Calculated properties

low-density amorphous structure of InGaZnO₄ at 5.53 grams per cubic centimetre, Zn atom (bonded to 5 O; 2.86 Å from the defect) at interstitial H (charge +1; as a hydroxyl; nearest metals Ga at 2.4 Å, Ga at 2.6 Å, Zn at 2.6 Å, Zn at 2.9 Å and Ga at 3.0 Å) / r²SCAN (remark: not checked against measurements; a learned potential made the glass; without the cell's charged background, about 0.2 eV higher per unit of positive charge; with the core hole its sign may differ) / initial-state Zn 1s core-level binding energy shift relative to the Zn average in the defect-free film -0.17 eV / defect-induced initial-state shift in the Zn 1s binding energy of the same atom 0.10 eV